Computed values

Sc<sub>3</sub>Co<sub>2</sub>Pd<sub>4</sub>Sn<sub>3</sub> (I4/mmm); LDA; crystallographic density D<sub>x</sub>: 9.12 g/cm^3; decomposition energy ΔE<sub>d</sub> (compound minus competing phases): 11 meV atom⁻¹; density of states at the Fermi energy: 0.44 per eV per atom
Nb8C (P4/mmm); r2SCAN; crystallographic density D<sub>x</sub>: 8.32 g/cm^3; decomposition energy ΔE<sub>d</sub> (compound minus competing phases): 67 meV atom⁻¹; E<sub>coh</sub> per atom: 6.69 eV per atom; density of states at the Fermi energy: 0.95 per eV per atom
Ba<sub>2</sub>GaSe<sub>3</sub> (C2/m); r2SCAN; crystallographic density D<sub>x</sub>: 4.64 g/cm^3; decomposition energy ΔE<sub>d</sub> (compound minus competing phases): 50 meV atom⁻¹; E<sub>coh</sub> per atom: 4.19 eV per atom
MgTe (Fm-3m); r2SCAN+rVV10; crystallographic density D<sub>x</sub>: 4.85 g/cm^3; E<sub>coh</sub> per atom: 3.15 eV per atom; vs measured: MgTe (phase not stated): cohesive energy 571 kJ/mol (heats of formation); MgTe (wurtzite, P63mc): density 3.85 g/cm³
Bi<sub>2</sub>TiTe<sub>5</sub> (P-3), ISPIN = 1; r2SCAN+rVV10; crystallographic density D<sub>x</sub>: 6.79 g/cm^3; E<sub>coh</sub> per atom: 3.27 eV per atom; density of states at the Fermi energy: 0.16 per eV per atom
LaAl<sub>4</sub>Si<sub>3</sub> (P-1); r2SCAN; crystallographic density D<sub>x</sub>: 3.33 g/cm^3; E<sub>coh</sub> per atom: 4.23 eV per atom; density of states at the Fermi energy: 0.377 per eV per atom
NiSe (P2<sub>1</sub>/c); r2SCAN; crystallographic density D<sub>x</sub>: 6.79 g/cm^3; E<sub>coh</sub> per atom: 3.91 eV per atom; density of states at the Fermi energy: 0.654 per eV per atom; vs measured: NiSe (phase not stated): density 7.2 g/cm³ (300 K), cohesive energy 728 kJ/mol (heats of formation)
Mn<sub>2</sub>Fe<sub>2</sub>OsF<sub>15</sub> (P2<sub>1</sub>/c); r2SCAN+U; crystallographic density D<sub>x</sub>: 4.24 g/cm^3; decomposition energy ΔE<sub>d</sub> (compound minus competing phases): 18 meV atom⁻¹
Cs<sub>5</sub>KAsI<sub>3</sub> (C2/m); r2SCAN; crystallographic density D<sub>x</sub>: 3.66 g/cm^3; decomposition energy ΔE<sub>d</sub> (compound minus competing phases): 20 meV atom⁻¹; E<sub>coh</sub> per atom: 2.32 eV per atom
GaS<sub>2</sub> (Aea2); r2SCAN+rVV10; crystallographic density D<sub>x</sub>: 3.35 g/cm^3; decomposition energy ΔE<sub>d</sub> (compound minus competing phases): 91 meV atom⁻¹; E<sub>coh</sub> per atom: 3.65 eV per atom
Ni<sub>2</sub>GaAlS<sub>5</sub> (R3m); r2SCAN+rVV10; crystallographic density D<sub>x</sub>: 3.83 g/cm^3; decomposition energy ΔE<sub>d</sub> (compound minus competing phases): 16 meV atom⁻¹; E<sub>coh</sub> per atom: 4.35 eV per atom
CaHf(BO3)2 (R-3); r2SCAN; crystallographic density D<sub>x</sub>: 4.97 g/cm^3; decomposition energy ΔE<sub>d</sub> (compound minus competing phases): -2 meV atom⁻¹; E<sub>coh</sub> per atom: 6.98 eV per atom
Er<sub>2</sub>LuC<sub>2</sub> (P-3m1); r2SCAN; crystallographic density D<sub>x</sub>: 8.98 g/cm^3; decomposition energy ΔE<sub>d</sub> (compound minus competing phases): -5 meV atom⁻¹
Ba<sub>6</sub>Hf<sub>3</sub>TaMoTcO<sub>18</sub> (P6<sub>3</sub>mc); r2SCAN; crystallographic density D<sub>x</sub>: 7.85 g/cm^3; decomposition energy ΔE<sub>d</sub> (compound minus competing phases): 17 meV atom⁻¹; E<sub>coh</sub> per atom: 6.64 eV per atom
LaBi<sub>2</sub>ScO<sub>6</sub> (P2<sub>1</sub>); r2SCAN+rVV10; crystallographic density D<sub>x</sub>: 7.87 g/cm^3; decomposition energy ΔE<sub>d</sub> (compound minus competing phases): 37 meV atom⁻¹; E<sub>coh</sub> per atom: 5.65 eV per atom
FePd<sub>2</sub>Be<sub>3</sub> (P4/mmm); r2SCAN; crystallographic density D<sub>x</sub>: 7.84 g/cm^3; E<sub>coh</sub> per atom: 4.40 eV per atom